According to r²SCAN with semicore states, a Zn atom (bonded to 4 O at 1.87 to 2.10 Å) in InGaZnO4 in a low-density amorphous state at 5.53 g/cm³ (defect-free, quenched sample 1) (remark: such values missed their lab check; a learned potential made the glass; the sign means little, as η is near 1) has a ⁶⁷Zn quadrupole coupling C_Q (eQV_zz/h) of 27.5 MHz.

According to r2SCAN meta-GGA, a Zn atom (bonded to 4 O; 3.72 Å from the defect) at interstitial H (charge -1; as a hydroxyl; nearest metals In at 2.6 Å, In at 2.7 Å, In at 2.7 Å, Zn at 2.9 Å and Zn at 3.1 Å) in indium zinc oxide (amorphous, 1 In per 1 Zn) (remark: such values missed their lab check; a learned potential made the glass; metals trap two of the electrons, and in HSE06 such forms are almost never as stable as charge +1; includes a lasting rearrangement of the glass) has a ⁶⁷Zn quadrupole coupling C_Q (eQV_zz/h) of 23.6 MHz and a quadrupole asymmetry parameter η of 0.10.

At the HSE06 on r²SCAN geometries level, a Zn atom (bonded to 4 O; 3.98 Å from the defect) at an O vacancy holding two H (charge +2; as one H on metal and a hydroxyl; the missing O was bonded to 1 In and 3 Zn; nearest metals Zn at 2.0 Å, Zn at 2.3 Å, Zn at 2.4 Å, In at 2.4 Å and Zn at 3.2 Å) in indium zinc oxide (amorphous, 1 In per 3 Zn) (remark: such values missed their lab check; a learned potential made the glass) shows a ⁶⁷Zn quadrupole coupling C_Q (eQV_zz/h) of -22.6 MHz.

At the HSE06 on r²SCAN geometries level, a Zn atom (bonded to 4 O; 3.72 Å from the defect) at an O vacancy (charge +2; the missing O was bonded to 1 In, 1 Ga and 1 Zn; nearest metals Zn at 2.4 Å, In at 2.9 Å, Ga at 3.2 Å, Ga at 3.3 Å and Ga at 3.4 Å) in amorphous In-Ga-Zn oxide (In:Ga:Zn = 1:3:2) (remark: such values missed their lab check; a learned potential made the glass; the sign means little, as η is near 1) shows a ⁶⁷Zn quadrupole coupling C_Q (eQV_zz/h) of -13.0 MHz.